Simulation summary

Crystal & System & Theory & Remark & Zn 2p3/2 BE shift from the substrate signal [eV] \\
\hline
hydroxylated wurtzite ZnO(0001) (5.6 bridging OH/nm²) & surface Zn atom (bonded to 3 O; 1.5 Å below the adsorbate-free surface's top heavy atom) beside intact adsorbed Si2H6, surface concentration Γ = 0.92 nm⁻² & HSE06 ΔSCF on r²SCAN+rVV10 geometries & its lab check passed, but had no case like this; the slab has an unscreened polarization field; the slab's own field lowers the top's lines by roughly 0.2 eV against the substrate's; at best metastable, as a reacted form is lower; a bond of the surface opens & 0.53 \\